Calculated properties

Formula & Space group & Functional & Formation energy per atom [eV/atom] \\
\hline
cubic La$_4$Rh$_7$Ga$_6$ & Im$\bar{3}$m, cubic & r2SCAN & -0.80 \\
hexagonal V$_6$MoSe$_{14}$ & P6$_3$/m, hexagonal & r2SCAN+D4 & -0.82 \\
orthorhombic Ag$_4$Cd$_2$Al$_3$ & Amm2, orthorhombic & r2SCAN & 0.04 \\
Ni3InN & Cmcm & r2SCAN & 0.01 \\